Computed values

## ZrTa3Si4Te4 (I4mm), -1.2% biaxial strain in the (001) plane
DFT-LDA results
mean density of states in a window of roughly ±0.4 eV centred on EF: 0.392 states/eV per atom

## Sr2SnGe2 (P2/m)
HSE06 hybrid DFT results
mean density of states in a window of roughly ±0.4 eV centred on EF: 0.298 states/eV per atom

## PbSnCd₂Ge₂P₂As₂ (P1)
r2SCAN meta-GGA results
mean density of states in a window of roughly ±0.4 eV centred on EF: 0.089 states/eV per atom
highest Γ-point phonon frequency of the simulation cell: 319.5 cm^-1
enthalpy of mixing ΔH_mix from the P1 end members CdSnGePAs and CdPbGePAs: 3.352 meV atom⁻¹

## Ti-Mn-Al-Tl compound Ti₆Mn₃Al₂Tl (Cmmm), constrained to the Ti₆Mn₃TlIn₂ lattice
HSE06 hybrid DFT results
mean density of states in a window of roughly ±0.4 eV centred on EF: 0.355 states/eV per atom

## Sn-Pb compound Sn₃Pb (Pm3̄m)
DFT-LDA results
remark: doubtful
mean density of states in a window of roughly ±0.4 eV centred on EF: 0.460 states/eV per atom

## nickel silicide Ni₅Si (Cmmm)
BLYP results
mean density of states in a window of roughly ±0.4 eV centred on EF: 1.151 states/eV per atom
spin polarization near the Fermi level: -11.55 %
maximum site-projected spin moment: 0.128 μ_B

## ordered TiMoS₂.₅Se₁.₅ (P3m1), under +2.25% shear between [112̄0] and [11̄00]
r2SCAN+D3(BJ) results
mean density of states in a window of roughly ±0.4 eV centred on EF: 0.241 states/eV per atom
energy relative to the unstrained structure: 1.818 meV atom⁻¹
shear stress τ: 1.349 GPa

## Hf-V-Ga compound HfVGa (P4/nmm)
DFT (PBEsol) results
mean density of states in a window of roughly ±0.4 eV centred on EF: 0.863 states/eV per atom

## Sn6STe5 (P-3m1), on the lattice of Pb6STe5
DFT (PBEsol) results
remark: doubtful
mean density of states in a window of roughly ±0.4 eV centred on EF: 0.094 states/eV per atom

## Y4Rh4PbSi3 (I4mm)
r2SCAN meta-GGA results
mean density of states in a window of roughly ±0.4 eV centred on EF: 0.663 states/eV per atom
highest Γ-point phonon frequency of the simulation cell: 323.1 cm^-1
enthalpy of mixing ΔH_mix from the P4/nmm end members YRhSi and YRhPb: 47.12 meV atom⁻¹

## Ti3MoCuNi (I4/mmm)
DFT-LDA results
mean density of states in a window of roughly ±0.4 eV centred on EF: 1.115 states/eV per atom

## GaPtMgCaO₆ (R3)
DFT-LDA results
mean density of states in a window of roughly ±0.4 eV centred on EF: 0.443 states/eV per atom

## zirconium palladium platinum silicide Zr₄PdPtSi₄ (C2/m)
AM05 results
mean density of states in a window of roughly ±0.4 eV centred on EF: 0.574 states/eV per atom

## Nb-Co compound Nb₅Co (P2/m)
r2SCAN meta-GGA results
mean density of states in a window of roughly ±0.4 eV centred on EF: 0.961 states/eV per atom
highest Γ-point phonon frequency of the simulation cell: 252.4 cm^-1

## PbCdGeO₄ (Pmc2₁), (100)-plane biaxial strain: +0.8%
MN15-L results
mean density of states in a window of roughly ±0.4 eV centred on EF: 0.095 states/eV per atom

## ordered Cu₅Sn₀.₅Ge₀.₅ (C2/m)
DFT-LDA results
mean density of states in a window of roughly ±0.4 eV centred on EF: 0.275 states/eV per atom